DFT results

- bare Co(0001) versus amorphous SiO2 with 4.1 OH per nm², initial uptake of tricarbonyl(trimethylenemethane)ruthenium after the inhibitor acetic acid (100 Pa; a layer with a one-molecule gap in each cell wherever it stays), precursor at 10 Pa: transition-state theory on r²SCAN+rVV10 (no better than guessing on published processes) (remark: this method missed its lab check on sticking probabilities; first steps on ideal surfaces, not a film's selectivity; one patch of a glass that a learned potential made; the reference surface relaxed to a lower form; the slab has a lower form; this approach missed its lab check on selectivity) log10 uptake rate on Co(0001) minus log10 uptake rate on SiO₂ at 150 °C 1.4